compound & space group & method & result \\
\hline
monoclinic Ba$_{2}$CuSi$_{2}$O$_{7}$ & - & r2SCAN & mean Bader atomic volume of barium 25.1 Å³; mean Bader atomic volume of copper 11.8 Å³; mean Bader atomic volume of silicon 2.8 Å³; mean Bader atomic volume of oxygen 16.1 Å³ \\
KTcF5 & C2/c & r2SCAN & mean Bader atomic volume of potassium 19.9 Å³; mean Bader atomic volume of technetium 10.6 Å³; mean Bader atomic volume of fluorine 16.6 Å³ \\
Hf$_{5}$Co$_{2}$ & C2/c & r2SCAN & mean Bader atomic volume of hafnium 17.8 Å³; mean Bader atomic volume of cobalt 22.0 Å³ \\
Sr$_{2}$CaCu$_{6}$(BO$_{3}$)$_{6}$ & C2 & r2SCAN+U & mean Bader atomic volume of strontium 16.7 Å³; mean Bader atomic volume of calcium 12.5 Å³; mean Bader atomic volume of copper 12.1 Å³; mean Bader atomic volume of boron 1.6 Å³; mean Bader atomic volume of oxygen 14.9 Å³ \\
CaIr3P2 & C2/m & r2SCAN & mean Bader atomic volume of calcium 11.8 Å³; mean Bader atomic volume of iridium 18.1 Å³; mean Bader atomic volume of phosphorus 13.9 Å³ \\
Co$_{2}$GeO$_{4}$ & R$\bar{3}$m & r2SCAN+U & mean Bader atomic volume of cobalt 8.6 Å³; mean Bader atomic volume of germanium 7.9 Å³; mean Bader atomic volume of oxygen 11.8 Å³ \\
AgPd2Te6 & C2/m & r2SCAN+rVV10 & mean Bader atomic volume of silver 19.7 Å³; mean Bader atomic volume of palladium 18.4 Å³; mean Bader atomic volume of tellurium 32.2 Å³ \\
Ca$_{3}$PbCl$_{8}$ & R$\bar{3}$m & r2SCAN+rVV10 & mean Bader atomic volume of calcium 13.4 Å³; mean Bader atomic volume of lead 23.9 Å³; mean Bader atomic volume of chlorine 33.3 Å³ \\
YAuTe$_{2}$ & Cm & r2SCAN+rVV10 & mean Bader atomic volume of yttrium 16.0 Å³; mean Bader atomic volume of gold 25.7 Å³; mean Bader atomic volume of tellurium 37.1 Å³ \\
UNH & R$\bar{3}$m & r2SCAN & mean Bader atomic volume of uranium 18.2 Å³; mean Bader atomic volume of nitrogen 13.3 Å³; mean Bader atomic volume of hydrogen 7.8 Å³ \\
Rb$_{3}$VS$_{3}$ & P2$_{1}$/c & r2SCAN+rVV10 & mean Bader atomic volume of rubidium 28.8 Å³; mean Bader atomic volume of vanadium 11.4 Å³; mean Bader atomic volume of sulfur 37.6 Å³ \\
C5H6N2 & P212121 & r2SCAN+rVV10 & mean Bader atomic volume of carbon 9.9 Å³; mean Bader atomic volume of hydrogen 5.1 Å³; mean Bader atomic volume of nitrogen 15.9 Å³ \\